Calculated properties

| Crystal | Space group | Method | L* value | a* value | CIELAB b* (+ yellow, − blue) | CIELAB chroma C* |
|---|---|---|---|---|---|---|
| CaRh₃ | C2/m | r2SCAN meta-GGA | 86 | -1 | 4 | 4 |
| LiOsO4 | P2/c | r2SCAN meta-GGA | 51 | -6 | -14 | 15 |
| Fe₃RhTa₂ | P6₃/mmc | r2SCAN meta-GGA | 82 | 0.00 | 4 | 4 |
| BaSSe₂Ti | P4/mmm | r2SCAN+rVV10 | 79 | -6 | 15 | 16 |
| Hf₂NiZr | P4/mmm | r2SCAN meta-GGA | 82 | -3 | 9 | 10 |
| TiW₃ | P4/mmm | r2SCAN meta-GGA | 80 | 1 | 4 | 4 |
| CoFe₆Pd | R-3m | r2SCAN meta-GGA | 81 | -3 | 5 | 6 |
| Rh₂Se₂Y₇ | Imm2 | r2SCAN meta-GGA | 69 | 5 | 4 | 7 |
| Mg3Zn2Ga9 | Immm | r2SCAN meta-GGA | 90 | -1 | -1 | 1 |
| Co₂CrMo | P4/mmm | r2SCAN meta-GGA | 83 | 1 | -1 | 1 |
| CrIr₆Mn | P4/mmm | r2SCAN meta-GGA | 85 | 0.00 | -2 | 2 |
| Cu₃Ga₄RuY₂ | P-4m2 | r2SCAN meta-GGA | 78 | 4 | 2 | 5 |